DFT results

DFT (r2SCAN) run on Sc5Ni2In4 (Pbam) finished: ΔH_f = -0.59 eV atom⁻¹
DFT (r2SCAN) run on MoMnGaN (P-3m1) finished: ΔH_f = -0.31 eV atom⁻¹
DFT (r2SCAN) run on KTi(CO3)(PO4) (P2_1) finished: ΔH_f = -2.42 eV atom⁻¹
DFT (r2SCAN) run on SrAl2Ge2 (P-3m1) finished: ΔH_f = -0.49 eV atom⁻¹
r²SCAN+rVV10 run on Rb3YAs2S8 (P2_1) finished: ΔH_f = -1.10 eV atom⁻¹
r²SCAN+U run on MgCo2(PO4)2 (C2/c) finished: ΔH_f = -2.30 eV atom⁻¹
DFT (r2SCAN) run on TaNbVMo (F-43m) finished: ΔH_f = -0.08 eV atom⁻¹
DFT (r2SCAN) run on InRhPuO6 (P-31c) finished: ΔH_f = -1.93 eV atom⁻¹
DFT (r2SCAN) run on Ti6NiPd5 (C2/m) finished: ΔH_f = -0.50 eV atom⁻¹
DFT (r2SCAN) run on Rh2InSi2 (I4/mmm) finished: ΔH_f = -0.62 eV atom⁻¹
DFT (r2SCAN) run on Dy3CoGaSe7 (P6_3) finished: ΔH_f = -1.54 eV atom⁻¹
DFT (r2SCAN) run on MgNiAl4 (Cmcm) finished: ΔH_f = -0.25 eV atom⁻¹
r²SCAN+rVV10 run on (H3O)Br·2H2O (P1) finished: ΔH_f = -0.96 eV atom⁻¹
DFT (r2SCAN) run on LaY2S4 (Cmcm) finished: ΔH_f = -2.44 eV atom⁻¹
r²SCAN+rVV10 run on K3Pu3VS8 (R-3m) finished: ΔH_f = -1.76 eV atom⁻¹
DFT (r2SCAN) run on CoIrZn6 (Pmm2) finished: ΔH_f = -0.12 eV atom⁻¹
DFT (r2SCAN) run on NpBeP (P6_3/mmc) finished: ΔH_f = -0.95 eV atom⁻¹
DFT (r2SCAN) run on CaLuCuSe3 (Cmcm) finished: ΔH_f = -1.69 eV atom⁻¹
DFT (r2SCAN) run on Mn5Sb4 (I4/m) finished: ΔH_f = -0.14 eV atom⁻¹
r²SCAN+rVV10 run on BaY2Cl8 (C2/c) finished: ΔH_f = -2.77 eV atom⁻¹
r²SCAN+rVV10 run on Na2AmSe3 (C2/m) finished: ΔH_f = -1.42 eV atom⁻¹
r²SCAN+rVV10 run on AgBSe2 (P-1) finished: ΔH_f = -0.03 eV atom⁻¹
DFT (r2SCAN) run on SrNdAgS3 (C2/m) finished: ΔH_f = -1.84 eV atom⁻¹
DFT (r2SCAN) run on Ti2Co (Cmcm) finished: ΔH_f = -0.19 eV atom⁻¹